DFT results

AlSb (F-43m), Ir on Al's site by r2SCAN+rVV10 → minimum Ir–Sb interatomic distance in charge state +2 2.57 Å, Ir off-site displacement, q = +2 0.09 Å, minimum Ir–Sb interatomic distance in charge state +1 2.57 Å, Ir off-site displacement, q = +1 0.03 Å, minimum Ir–Sb interatomic distance in charge state 0 2.56 Å, Ir off-site displacement, q = 0 0.22 Å
amorphous mixed oxide of indium, gallium and zinc in the atomic proportions 2:3:1, Ga atom (bonded to 4 O; 3.39 Å from the defect) at an O vacancy holding one H (charge -1; as H on metal; the missing O was bonded to 2 In, 1 Ga and 1 Zn; nearest metals In at 1.7 Å, Zn at 2.2 Å, Ga at 2.3 Å, In at 3.1 Å and Ga at 3.4 Å) by HSE06 on r2SCAN geometries (remark: such values missed their lab check; a learned potential made the glass; it may ionize in a larger cell; metals trap two of the electrons, and in HSE06 such forms are almost never as stable as charge +1) → ⁷¹Ga quadrupole coupling C_Q (eQV_zz/h) 10.3 MHz
reaction Hf(N(CH3)2)(NH2)(Cp)* → Hf(HN(CH3)2)Cp(NH)* on Hf/N-terminated HfN(100) by RPBE//rev-vdW-DF2 (remark: this method puts whole depositions too far uphill) → reaction energy for separately adsorbed reactants and products 1.09 eV
tantalum disilicide (TaSi2) (No. 180), iridium diffusing by the vacancy mechanism, occupying the Ta lattice site, associated with a missing Ta atom by RPBE on r2SCAN geometries (remark: not checked against measurements) → Eb(solute–vacancy), with Eb > 0 for attraction 0.36 eV
added Rh atom in borophosphosilicate glass, 3 B + 2 P per 14 Si, charge state -1, averaged over the lowest-energy site in each cell by DFT (r2SCAN) (remark: this method missed its lab check; the glass is a bond-switching model) → nearest-neighbor distance of Rh 2.04 Å
amorphous gallium zinc oxide with an atomic Ga:Zn ratio of 1:5, 11 O atoms (those within 4 Å of the defect) at an O vacancy holding one H (charge +1; as H on metal; the missing O was bonded to 5 Zn; nearest metals Zn at 2.1 Å, Zn at 2.1 Å, Zn at 2.4 Å, Zn at 2.4 Å and Zn at 2.8 Å) by DFT (r2SCAN) (remark: not checked against measurements; a learned potential made the glass; without the cell's charged background, about 0.2 eV higher per unit of positive charge) → initial-state contribution to the mean oxygen 1s binding-energy shift from the same atoms in the absence of the defect 0.22 eV
amorphous mixed oxide of indium, gallium and zinc in the atomic proportions 3:1:1, O atom (bonded to 4 In; 3.39 Å from the defect) at an O vacancy (charge 0; the missing O was bonded to 3 In; nearest metals In at 1.7 Å, In at 1.9 Å, In at 2.0 Å, In at 3.6 Å and Zn at 3.7 Å) by DFT (r2SCAN) (remark: such values missed their lab check; a learned potential made the glass) → ¹⁷O quadrupole coupling constant (C_Q) -1.43 MHz, electric field gradient asymmetry parameter 0.73
[Ga(C2O4)3]³⁻ in aqueous solution, octahedral, singlet, ligand bound by 6 carboxyl O; ligand, in any protonation state: oxalate by ωB97M-V/SMD//B3LYP-D4 with no outer waters → Ga–O(carboxy) WBI 0.40